DFT results

Crystal	Space group	System	Theory	Remark	Result
SrTiO$_{3}$ in the cubic Pm-3m structure with 12.5% of the Ti atoms replaced by Mo (2.1×10²¹ cm⁻³)	-	periodic array of neutral dopants, at the undoped r2SCAN lattice, no spin-orbit coupling	TASK on r²SCAN geometries	not checked against measurements	calculated band gap of the undoped host 2.708 eV
an O vacancy with added H near the interface of amorphous La2O3 on amorphous SiO2	-	6.0 Å into the amorphous SiO2 from interface 1	r2SCAN meta-GGA	one site in one model; includes a wider rearrangement of the stack; the same calculation in HSE06 missed its lab check	transition level above valence band of amorphous La2O3 (+1/0) 1.86 eV; transition level above valence band of amorphous La2O3 (0/-1) 2.76 eV
glassy As$_{2}$Se$_{3}$	-	one HF molecule, at one cell's bottleneck, centred 2.06 Å from the nearest atom of the undisturbed glass, closest contact H to Se 2.03 Å	rev-vdW-DF2 on r²SCAN+rVV10 geometries	not checked against measurements; a learned potential made the glass; a lower path may be missing	barrier to permeation (highest point of the easiest path through the glass, relative to the free gas) 0.22 eV; barrier to diffusion (highest point of the easiest path through the glass, relative to the lowest site) 0.66 eV
N_O defect in a-In-Ga-O (In/Ga = 1/5)	-	mean over sites, Fermi level at the conduction band minimum, against ½N2 and ½O2	HISS	a learned potential made the glass; not checked against measurements, and a related check on crystals missed	formation energy (charge +1) 6.53 eV; formation energy (charge -1) 3.23 eV
gaseous MoO2Cl2(thf)	-	name: dichlorodioxo(tetrahydrofuran)molybdenum	ωB97M-V//ωB97X-D3(BJ)	-	O 2p share of the orbital emptied by vertical ionization 61 %; H 1s share of the orbital emptied by vertical ionization 16 %; C 2p share of the orbital emptied by vertical ionization 10 %; Cl 3p share of the orbital emptied by vertical ionization 10 %; root-mean-square radius of the orbital emptied by vertical ionization 1.8 Å
amorphous multicomponent oxide with In, Ga and Zn cations in a mole ratio of 1:3:6	-	O atom (bonded to 1 In and 3 Zn at 1.93 to 2.19 Å), defect-free, quenched sample 8	r²SCAN with semicore states	such values missed their lab check; a learned potential made the glass	quadrupole coupling C_Q of ¹⁷O 1.74 MHz
aqueous [Bi(C2H3N3)2(H2O)6]³⁺	-	square antiprismatic, singlet, ligand bound by 2 ring N, protonated at ring N ×2; ligand, in any protonation state: 1,2,4-triazole	ωB97M-V/SMD//B3LYP-D4 with no outer waters	-	lowest Wiberg bond order from Bi to the ligand's ring N 0.34; highest Wiberg bond order from Bi to the ligand's ring N 0.35; lowest Wiberg bond order from Bi to water 0.18; highest Wiberg bond order from Bi to water 0.25
a-InGaO (In:Ga = 2:1)	-	In atom (bonded to 6 O at 2.01 to 2.32 Å), defect-free, quenched sample 6	LAK on r²SCAN geometries	such values missed their lab check, which had only other elements; a learned potential made the glass	quadrupole coupling C_Q of ¹¹⁵In -368 MHz
silica	P4$_{2}$/mnm	cleavage along the (001) plane, rutile-type structure, with a stepped cut in a cell of 5.92 × 5.92 Å	r2SCAN meta-GGA	not checked against measurements; may depend on the slab's thickness	relaxed work of separation (both faces together, for the lowest structure found in r2SCAN) 4.42 J/m²
the reaction Co(iPr-dad)2* → Co(CH3CH(CH3)NCHCNCH(CH3)CH3)(iPr-dad)* + H* on Co/Si-terminated CoSi(100) precovered with 5.1 Cl per nm²	-	1.56 nm² cell, iPr-dad: 1,4-diisopropyl-1,4-diazabutadiene	r²SCAN+rVV10//rev-vdW-DF2	the same calculation in rev-vdW-DF2 missed its lab check on clean surfaces' barriers; the barrier may be far too high, as the path may not begin at the reactant's lowest pose; the energy of spin polarization is rev-vdW-DF2's; the slab's lower magnetic state isn't used; it binds differently on the clean surface	energy of the transition state less that on the clean surface, both relative to the gas 0.15 eV
(2×1)-reconstructed Ge(100) surface with each dimer atom capped by a single H	-	etch step F2(g) → 2 F (together on a further Ge), with the surface's Ge-Ge parted (the first reaction of F2 near the Ge-Ge dimer bond of (*Ge)2(*GeH)GeF), 1.28 nm² cell	r²SCAN+rVV10	not checked against measurements; a state is metallic, and so sensitive to the k-mesh; a state may be no true minimum; a structure isn't fully relaxed	adsorption energy before reaction (negative if bound) -0.09 eV
β-gallium oxide	-	complex formed by a H interstitial defect and C at the O position, on the O site with 3 Ga neighbours at a mean 1.91 Å, net spin 0 μB at charge +3 and 1 μB at charge +2, in a metastable form at charge +3	HSE06 hybrid DFT	it has rearranged away from the named sites; one charge is never the lowest (negative U); such values missed their lab check	relaxation energy (charge +3, from the geometry of charge +2) 1.65 eV; Huang Rhys factor (charge +3, from the geometry of charge +2) 47; effective phonon energy (charge +3, along the +3/+2 configuration coordinate) 31 meV; relaxation energy (charge +2, from the geometry of charge +3) 1.56 eV; Huang Rhys factor (charge +2, from the geometry of charge +3) 45; effective phonon energy (charge +2, along the +3/+2 configuration coordinate) 31 meV